First-principles data

crystal & symmetry & system & method & remark & result \\
\hline
Si vacancy with added 2 H near the interface of SiO2 on the polar faces of 4H-SiC & - & distance from interface 1 3.2 Å, within 4H-SiC, (0001) Si-face in contact with SiO$_2$ & hybrid DFT (HSE06) & one site in one model; the defect moves or rebonds away from this site; not checked against measurements & binding energy (positive if bound) relative to 2 separate atoms of interstitial H 7.0 Å into the 4H-SiC (Fermi level at mid-gap of 4H-SiC) 7.58 eV \\
amorphous Al2O3 with 7.2 OH per nm² & - & surface Al atom (bonded to 6 O; 3.6 Å below the adsorbate-free surface's top heavy atom) beside reacted F2 (split into 2 × F (on Al)), coverage 0.90 per nm² & PBEsol ΔSCF on r2SCAN+rVV10 geometries & its lab check passed, but had no case like this; one small patch, and a learned potential made the glass; the surface is metastable, as it has a lower form; other products may be lower & ΔBE(Al 2p3/2) vs. the substrate peak 0.30 eV \\
noncentrosymmetric orthorhombic Pca2₁ polymorph of Hf$_{0.5}$Zr$_{0.5}$O$_2$ & - & ε$_{xx}$ = ε$_{yy}$ = -1% referred to the polar phase's (111) plane, this phase's own lowest-energy orientation, one SQS realization, Hf$_{16}$Zr$_{16}$O$_{64}$ & DFT (r2SCAN) & not checked against measurements & film energy relative to the polar orthorhombic phase (Pca2_1) film 0.0 meV per formula unit \\
nickel disilicide (NiSi$_2$) & Fm$\bar{3}$m & point defect Pt$_{\mathrm{i}}$ & PBEsol + defect scattering theory & not checked against measurements; the real crystal may never be dilute in its defects & dilute-limit defect resistivity per at.% 23.1 μΩ cm per at.% \\
InGaZnO$_4$ (amorphous, quench rate = 270 K/ps) & - & O atom (bonded to 1 In, 1 Ga and 1 Zn; 2.74 Å from the defect) at an O vacancy holding one H (charge -1; as H on metal; the missing O was bonded to 2 In and 1 Ga; nearest metals In at 1.8 Å, Ga at 2.1 Å, In at 2.4 Å, In at 3.5 Å and Ga at 3.5 Å) & DFT (r2SCAN) & not checked against measurements; a learned potential made the glass; it may ionize in a larger cell; metals trap two of the electrons, and in HSE06 such forms are almost never as stable as charge +1; without the cell's charged background, about 0.2 eV higher per unit of positive charge; with the core hole its sign may differ & initial-state contribution to the O 1s binding energy shift from the average over O atoms in the defect-free film -0.40 eV; initial-state O 1s core-level shift (CLS) from the same atom's binding energy in the pristine structure -0.14 eV \\
the gas-phase ligand exchange Ni(tmeda)Cl2 + SiH2Cl2 → NiH(tmeda)Cl + SiHCl3 & - & tmeda: tetramethylethylenediamine & transition-state theory with Eckart tunneling on r2SCAN-D4//ωB97X-D3(BJ) & not checked against measurements & log10 k at 100 °C (high-pressure limit, k in cm³ molecule⁻¹ s⁻¹) -20.1; log10 k at 200 °C (high-pressure limit, k in cm³ molecule⁻¹ s⁻¹) -19.2; log10 k at 300 °C (high-pressure limit, k in cm³ molecule⁻¹ s⁻¹) -18.6; log10 k at 400 °C (high-pressure limit, k in cm³ molecule⁻¹ s⁻¹) -18.2 \\
conversion of adsorbed CH$_3$CH$_2$C(O)CHCHCHCH and adsorbed oxygen into adsorbed CH$_3$CH$_2$C(O)CHCHCCH and adsorbed OH on Mo(110) & - & - & optB88-vdW//rev-vdW-DF2 & not checked against measurements & ΔE of reaction with adsorbates at infinite separation 0.49 eV \\
loss of SH from gas-phase Zr(SH)$_2$⁺ to form Zr(SH)⁺ & - & - & ωB97M-V//ωB97X-D3(BJ) & not checked against measurements & dissociation energy at 0 K 3.62 eV \\
dangling bond of Ge3≡Ge• type near the Ge(001)/GeO$_2$ interface & - & 1.5 Å into the Ge from interface 2, total charge 0, reaction: Ge• + HF → Ge-F + H & r2SCAN+rVV10 + transition-state theory with a kT/h prefactor & one path at one site in one model; the released atom ends up bonded, not free; more than one step, with one saddle converged; not checked against measurements & decadic logarithm of the ZPVE-corrected rate constant of the reverse reaction in s⁻¹ at 125 °C 5.2; decadic logarithm of the ZPVE-corrected rate constant of the reverse reaction in s⁻¹ at 400 °C 8.6 \\
gas-phase reaction YI3 + H2O → YI2(OH) + HI & - & - & ωB97M(2)//PBE0-D3(BJ) & not checked against measurements; the saddle lies below the separated products; the reactants first form a complex; the barrier from the reactants' complex may be much higher & H$_{TS}$ − ΣH(separated reactants) at 298 K, one step -20.8 kJ/mol \\
beta-Ga2O3 & C2/m & Cu on Ga's site, octahedral Ga site, neutral, 2 unpaired electrons, 1e20 defects/cm³ & PBEsol (partly with r2SCAN force constants) + T-matrix and Boltzmann transport & the same calculation in r2SCAN missed its lab check; leaves out scattering by the defect's spin or reorientation; the longest shear waves are probably too slow & mode-averaged phonon-defect scattering rate at ν = 1 THz 0.086 ns⁻¹ \\
Si(001)-(2×1):H at an in-plane strain of −1.5% & - & reaction Sn (second layer) + Si (top layer) → Sn (top layer) + Si (second layer) (direct exchange between the top two layers; the two bonded atoms swap places directly, with no adatom or vacancy to help), lateral cell area of 2.29 nm² & RPBE//r2SCAN+rVV10 & not checked against measurements & reaction energy -0.06 eV \\
4H-silicon carbide & P6$_3$mc & point defect Al$_{\mathrm{Si}}$, ground-state structure at each charge state q & DFT (r2SCAN) & not checked against measurements & minimum principal component of the elastic dipole tensor for q = 0 (positive = expansive) -0.2 eV; median of the three elastic dipole tensor eigenvalues for the defect with charge 0 (positive when the crystal tends to expand) 7.5 eV; maximum eigenvalue of the elastic dipole tensor P$_{ij}$ for q = 0 (positive = expansive) 7.7 eV \\
aqueous complexation reaction [Ru(H$_2$O)$_6$]3+ + C$_3$H$_3$NS = [Ru(C$_3$H$_3$NS)(H$_2$O)$_5$]3+ + H$_2$O & - & ligand, in any protonation state: thiazole & r2SCAN-D4/SMD//B3LYP-D4 with no outer waters & the same calculation in ωB97M-V/SMD missed its lab check; the method's mean absolute error on like measurements is 8.8 log units & lg K for complex formation at 25 °C 7.7 \\
one carbon atom incorporated in MnP-type RhSi at the rhodium lattice site 3.3 Å below the (011) surface terminated by silicon & - & unit cell with b < a < c, C leaves the site during geometry optimization & RPBE on rescaled rev-vdW-DF2 geometries & the same calculation in rev-vdW-DF2 missed its lab check on pure metals; a whole plane shifted sideways, so it may depend on the slab's size & ΔE$_f$(C_Rh) vs. CH$_4$(g) − 2 H$_2$(g) and solid Rh 5.18 eV \\
N substituting for O in a stack of amorphous Al$_2$O$_3$ sandwiched between TiN(001) electrodes & - & in amorphous Al$_2$O$_3$, 8.1 Å from the outermost electrode layer at interface 1, site with 3 Al nearest neighbours, areal density 8.6×10¹³ cm⁻² & hybrid DFT (HSE06) & one site in one model & defect charge state q at the Fermi level of the electrode -1 e; Bader electron transfer from the defect to the electrode -0.62; N–Al bond length, the shortest bond of the N atom 1.78 angstrom; QTAIM atomic charge of N -2.39 e \\